DFT results

When Tl₂TiO₅ [Pnma, no. 62] is calculated with HSE06, the calculated band-gap energy is 1.9 eV.
We ran r2SCAN+rVV10 on La₂Ni₂Se₅ [Pnma, no. 62] (no spin) and found that its calculated band-gap energy is 0.1 eV.
Experimentally, BeTe (zinc blende, F-43m) has a band gap of 2.8 eV (300 K, indirect, optical reflection). When wurtzite BeTe is calculated with HSE06, the calculated band-gap energy is 2.9 eV.
When V₂Mn₃Al [P3̄m1, no. 164] is calculated with r2SCAN, the ΔEf is -0.3 eV per atom.
We ran r2SCAN on YCoAl₄ [Cmcm, no. 63] and found that its ΔEf is -0.5 eV per atom.
We ran r2SCAN+rVV10 on GeB2Se5 [C2221] and found that its calculated minimum direct band gap is 1.61 eV.
We ran r2SCAN on KSr₅Ti₄TaVN₁₂ [P4mm, no. 99] and found that its bulk modulus is 124 GPa.
When a (112)-oriented surface of VWB₂ [I4₁md, no. 109] is calculated with r2SCAN, the surface energy γ is 3.1 J/m^2.